According to r2SCAN+rVV10, a Hf atom (in a molecule with no bond to the surface; bonded to 3 N and 5 C) of intact adsorbed HfCp(NMe2)3 on OH- and H-passivated Si(100)-2×1 (one of each per dimer, OH lining one side of the row and H the other) (0.85 nm⁻² coverage) (remark: the surface is metastable, as it has a lower form) has a shortest Hf–N bond length of 2.03 Å, a longest Hf–N bond of 2.10 Å, a shortest Hf–C bond length of 2.49 Å, a longest Hf–C bond of 2.56 Å and a height above the topmost non-hydrogen atom of the adsorbate-free surface of 3.1 Å.